B2GP-PLYP-D3(BJ)//ωB97X-D3(BJ) run on gaseous TiMeCl⁻, doublet, anion of: chloro(methyl)titanium (remark: a ground state's spin is unsure; spin-contaminated) finished: electronic energy of the quartet relative to the doublet = 0.04 eV
ωB97M(2)//PBE0-D3(BJ) run on gas-phase reaction SiF → Si + F finished: bond dissociation enthalpy at 298 K = 583.2 kJ/mol
CCSD(T)//ωB97X-D3(BJ) run on O⁻ + GeF₂⁺ ion-pair channel of gas-phase GeOF₂ under electron impact (remark: not checked against measurements) finished: thermochemical threshold energy at 0 K = 13.23 eV
r2SCAN run on low-density a-InGaZnO₄ (ρ = 5.53 g/cm³), O atom (bonded to 1 In, 1 Ga and 1 Zn; 3.50 Å from the defect) at an O vacancy holding two H (charge 0; as two H on metals; the missing O was bonded to 1 Ga and 2 Zn; nearest metals Zn at 1.7 Å, Ga at 2.2 Å, Zn at 2.6 Å, Zn at 3.3 Å and Ga at 3.7 Å) (remark: such values missed their lab check; a learned potential made the glass; includes a lasting rearrangement of the glass) finished: quadrupole coupling C_Q of ¹⁷O = 4.94 MHz, field-gradient asymmetry η = 0.61
r²SCAN + T-matrix and Boltzmann transport run on sapphire (Al₂O₃), Mn-for-Al substitution, charge state +1, 3 unpaired electrons, free-carrier scattering neglected, defect concentration 1 × 10²⁰ cm⁻³, directionally averaged (remark: this method missed its lab check on dopants that give free carriers; the defect's scattering is probably a little low; leaves out scattering by the defect's spin or reorientation) finished: lattice thermal conductivity at 300 K (free paths limited by boundaries to 20 nm) = 12.4 W/(m K), lattice thermal conductivity at 300 K (free paths limited by boundaries to 100 nm) = 20.6 W/(m K), lattice thermal conductivity at 300 K (free paths limited by boundaries to 1000 nm) = 30.5 W/(m K)
transition-state theory on rev-vdW-DF2//r²SCAN+rVV10 run on hydroxylated monoclinic ZrO2(-111), with 4.5 bridging OH per nm², HfCl4 adsorbed on a full inhibitor layer of (dimethylamino)trimethylsilane (bound by SiMe3(NMe2) + H* → SiC3H9* + C2H7N; 3.0 per nm²), 1.33 nm² cell, gas at 10 Pa (remark: not checked against measurements; with estimated vibrations) finished: log10 of the equilibrium fractional coverage by the intact molecule, ignoring reactions (250 °C) = -10.6
r²SCAN+rVV10 run on α-cristobalite SiO2(101) with 4.9 single silanols per nm², after replacing 4.9 OH per nm² by Cl, 1.63 nm² cell finished: shift of the vacuum level from the unmodified surface (against the potential deep in the slab) = 0.62 eV
rev-vdW-DF2 run on copper replacing one host atom in the outermost plane of the niobium (110) surface finished: height of Cu above the clean surface's top atoms = -0.13 Å, displacement of Cu from the lattice site = 0.13 Å, distance from Cu to the nearest Nb = 2.67 Å, Bader charge of Cu = -0.67 e, largest displacement of a host atom = 0.09 Å
RPBE at r²SCAN's lattice run on 4H-SiC [P6₃mc], defect pair of C on the Si site and a N-for-C substitution, polytype 4H, total charge Q = +1, local symmetry Cs finished: mean distance from C to 3 C neighbours (for the defect's C) = 1.531 Å, mean distance from N to 3 Si neighbours (for the defect's N) = 1.788 Å
rev-vdW-DF2 run on RuF₄ adsorbed on Ru/Si-terminated CsCl-type RuSi(110) finished: zero-point energy change on adsorption = 0.02 eV, net Bader charge on the adsorbate = -2.29 e, work function change on adsorption (one adsorbate per 0.97 nm²) = 0.04 eV, highest harmonic wavenumber of the adsorbate = 400 cm-1
ωB97M-V/SMD//B3LYP-D4 run on SiCN model cluster Si(OH)₃-NHCH₃ at the first transition state of its silicon–nitrogen bond cleavage by H₃PO₄ in aqueous medium, 3 further explicit waters, etchant at 1 mol/L, associative path; at this point: Si-O forms finished: Si-N Wiberg bond order (bond to the leaving group) = 0.54, intrinsic atomic orbital charge on the central Si = 1.90 e, intrinsic atomic orbital charge on the leaving N = -0.64 e, Si-O Wiberg bond order (forming bond) = 0.07
scalar-relativistic r²SCAN run on pair of neutral Tc and In atoms in vacuum, lowest-energy electronic state found finished: energy of the next electron configuration found above the lowest (1.6 Å apart) = 0.31 eV, energy of the next electron configuration found above the lowest (1.8 Å apart) = 0.75 eV, energy of the next electron configuration found above the lowest (2.2 Å apart) = 0.73 eV, energy of the next electron configuration found above the lowest (2.4 Å apart) = 0.32 eV
ωB97M-V//ωB97X-D3(BJ) run on gas-phase dissociation ZnMe(SiMe3)⁺ → ZnMe⁺ + SiMe3 (remark: not checked against measurements) finished: dissociation energy at 0 K = 2.48 eV
PBEsol (partly with r²SCAN force constants) + T-matrix run on cubic AlP, H-for-P substitution, charge state 0, optimized geometry with off-center H, similar to an interstitial-vacancy complex (remark: not checked against measurements) finished: resonant phonon-scattering frequency = 2.1 THz
ωB97M-V//r²SCAN+rVV10 run on (0001) face of beta-Si₃N₄ carrying 6.0 silicon-hydrogen bonds and 6.0 NH groups per square nanometre, reaction BuSH → SBu* + H* (by S-H scission, opening one of the surface's Si-N bonds; BuSH = butanethiol), surface cell area 1.50 nm² (remark: r2SCAN+rVV10 missed its lab check on barriers; a lower path may exist) finished: activation barrier (from the adsorbed state) = 2.05 eV, transition-state energy (relative to the separated reactants) = 1.42 eV
PBE0-D3(BJ)//ωB97X-D3(BJ) run on dissociative (e,2e) reaction of gas-phase OsS₂ leading to neutral OsS and the S⁺ ion (remark: not checked against measurements) finished: thermochemical threshold energy at 0 K = 15.31 eV
r²SCAN+rVV10 run on 180° domain wall on (010) in polar orthorhombic (Pca21) HfO₂, with the tetragonal pattern reversed and the polar layers in register, which is locally Pbca, strained across the polar axis by 0% along a and +3% along b (remark: not checked against measurements) finished: calculated band gap (of a single domain, on the supercell's k-mesh) = 4.90 eV, calculated band gap (with the walls, on the supercell's k-mesh) = 4.78 eV, valence band edge relative to a single domain's = -0.01 eV, conduction band edge relative to a single domain's = -0.13 eV
HSE06+D3(BJ)//r²SCAN+rVV10 run on Mo_2 on H-terminated Si(100)-(2×1), one H per dimer atom, most stable structure found, including reactions with the surface (remark: the same calculation in r2SCAN+rVV10 missed its lab check; an atom lies within the surface; it reacts with the surface, and a lower structure may well be missing; the program warned about an electronic state) finished: binding energy per atom against isolated adatoms (positive if bound) = 0.26 eV
r²SCAN ΔSCF on r²SCAN+rVV10 geometries run on O-precovered Ru(0001) (0.25 ML, hcp sites, 2×2), C atom (bonded to 2 H and 2 C; one of 2 alike) of intact adsorbed BuOH, adsorption density 0.99 nm⁻² (remark: not checked against measurements; the hole is probably overscreened in this small cell) finished: core-level C 1s binding-energy shift (relative to C bonded to 2 H and 2 C in gaseous BuOH, 1.52 and 1.52 Å from its heavy neighbours, after adding the adsorbate-free surface's work function) = -0.58 eV, final-state (screening) part of the C 1s shift (relative to C bonded to 2 H and 2 C in gaseous BuOH, 1.52 and 1.52 Å from its heavy neighbours, after adding the adsorbate-free surface's work function) = -1.50 eV
r²SCAN+rVV10 run on bare (112̄0) face of GaN, reaction GeH4(g) → GeH3* + H* (dissociative adsorption; GeH3 goes to the Ga atom and H to the N atom) at two bonded surface atoms (bare Ga and bare N), cell area 1.14 nm² (remark: not checked against measurements) finished: adsorption energy before reaction (negative if bound) = -0.56 eV, reaction energy (from the separated reactants to the product) = -1.75 eV
RPBE//rev-vdW-DF2 run on Ti(CH₃)Cl₃(ads) + AlH₂(ads) → Ti(CH₃)Cl₂(ads) + AlH₂Cl(ads) on Al-terminated γ-TiAl(110) finished: activation barrier from the separately adsorbed reactants = 0.40 eV
harmonic transition-state theory on optB88-vdW//rev-vdW-DF2 run on reaction CHCHCHCHCCHC* + O* → CCHCHCHCCHC* + OH* on the Rh(111) surface (remark: the same calculation in rev-vdW-DF2 missed its lab check on barriers) finished: log10 of the forward rate constant in s⁻¹ (200 °C, per site at unit coverages) = -1.1, log10 of the forward rate constant in s⁻¹ (300 °C, per site at unit coverages) = 1.5, log10 of the forward rate constant in s⁻¹ (400 °C, per site at unit coverages) = 3.3, log10 of the backward rate constant in s⁻¹ (300 °C, per site at unit coverages) = 2.3
HSE06 on r²SCAN+rVV10 geometries run on slab model of the orthorhombic Pca21 Hf₀.₅Zr₀.₅O₂ (010) surface (free-standing, 6 cation layers), alternating hafnium and zirconium planes, polar along c, strained +1.5% in both in-plane directions, both faces bare (remark: not checked against measurements; it may have no barrier to the lower form; only metastable; the k-mesh can miss a band edge) finished: ionisation energy (mean of both faces) = 8.12 eV, electron affinity (mean of both faces) = 2.98 eV, calculated band gap (counting any surface states) = 5.14 eV
harmonic transition-state theory on rev-vdW-DF2 run on loss of Cl from Al(CH₃CH(CH₃)O)Cl* forming Al(CH₃CH(CH₃)O)* and Cl* over Al₃Ti(110) (Al-terminated) (remark: this method missed its lab check on barriers) finished: log10 of the forward rate constant in s⁻¹ (200 °C) = 3.4, log10 of the forward rate constant in s⁻¹ (300 °C) = 5.0, log10 of the forward rate constant in s⁻¹ (400 °C) = 6.2, log10 of the backward rate constant in s⁻¹ (300 °C, per site at unit coverages) = 11.9
DD-r²SCAN run on cubic diamond (C), Ge-vacancy complex, N↑ − N↓ equivalent to 2 μB at q = 0 and 1 μB at q = -1 finished: transition level above valence band (0/-1) = 2.05 eV, transition level below conduction band (0/-1) = 3.54 eV
optB88-vdW//r²SCAN+rVV10 run on Cu (111), bare, reaction Hf(NEtMe)4 → Hf(NEtMe)3* + NEtMe* (Hf(NEtMe)4 = tetrakis(ethylmethylamido)hafnium) at a full inhibitor layer of butanethiol (bound by BuSH → C4H9S* + ½ H2; 6.1 per nm²), surface cell area 1.48 nm² (remark: not checked against measurements; a higher saddle may lie on the way; a surface atom is drawn up, over an unknown barrier; from a constrained structure, not a true saddle; includes a rearrangement of the surface; the top may be a constrained point on the way into the layer) finished: transition-state energy (relative to the separated reactants) = 1.56 eV, shift of the transition-state energy by the inhibitor (inhibited less uninhibited surface, each at its best site) = 2.66 eV
r²SCAN+rVV10 run on a 2-atom Al cluster on Ir(111), lowest flat-lying form finished: shortest Al-Al distance within the cluster = 2.75 Å, shortest distance to a surface Ir atom = 2.46 Å, net Bader charge on the cluster = 2.78 e, net Hirshfeld spin moment on the cluster = 0.0 μB, adhesion energy against the free cluster frozen in this shape (positive if bound) = 7.96 eV
r²SCAN with HSE06 band edges run on ZB GaAs, interstitial Co atom, optimal growth conditions for doping, Co at 0 eV on a chemical-potential scale where the pure element is 0 (remark: a lower state may be missing; the defect may not keep this charge in a larger cell; not checked against measurements) finished: formation energy with Fermi level at valence band top (charge +2) = 1.76 eV
r2SCAN run on MoSi2 [I4/mmm], Pt migration by the vacancy mechanism, on Si's site, paired with a vacancy of Si finished: Bader charge of Pt (in the lowest state) = -0.99 e, magnetic moment of Pt (in the lowest state) = 0.0 μB, relaxation volume (in the lowest state) = 1.8 Å³, shortest Pt-Mo distance (in the lowest state) = 2.53 Å, shortest Pt-Si distance (in the lowest state) = 2.55 Å
HSE06 on r²SCAN geometries run on amorphous In-Ga-Zn oxide (In:Ga:Zn = 4:2:3), O atom (bonded to 3 In and 1 Zn at 1.99 to 2.28 Å), defect-free, quenched sample 4 (remark: such values missed their lab check; a learned potential made the glass) finished: quadrupole coupling C_Q of ¹⁷O = 2.20 MHz
LDA run on monolayer PtSe₂ sliding on monolayer SnS₂ from the antiparallel AbC AcB to the antiparallel AbC BaC configuration, stacking sequence read from the bottom up, capital letters denote anions, lattice-matched by strain (remark: not checked against measurements; rough, as the gap is nearly or fully closed; the LDA lacks long-range dispersion) finished: interlayer binding energy (in AbC AcB stacking) = 12.69 meV/Å²
harmonic transition-state theory on rev-vdW-DF2 run on the reaction Al(acac)* → Al* + acac* on Mo(111), acac: acetylacetonate (remark: this method missed its lab check on barriers; DFT didn't follow the whole path) finished: log10 of the forward rate constant in s⁻¹ (200 °C) = 3.9, log10 of the forward rate constant in s⁻¹ (300 °C) = 5.5, log10 of the forward rate constant in s⁻¹ (400 °C) = 6.7, log10 of the backward rate constant in s⁻¹ (300 °C, per site at unit coverages) = 4.4